Computed values

* BaRh2Sb (R-3m), (10-10) surface, 3.9 Å film: EV93 work function Φ 2.51 eV
* NbRuCo(11-20) (P63/mmc, no. 194), slab thickness = 8.4 Å: r²SCAN work function Φ 4.67 eV
* Yb2CN2O2 (P-3m1, no. 164), sulfur at the nitrogen position, 1/8 substitution: PET-OMat-S (machine-learned potential) substitution energy E_sub 2.69 eV
* CaBSi(11-20) (P-6m2, no. 187), slab thickness = 10.6 Å: GGA-PBEsol electronic density of states near the Fermi level (within about 0.2 eV) 0.438 states/eV per atom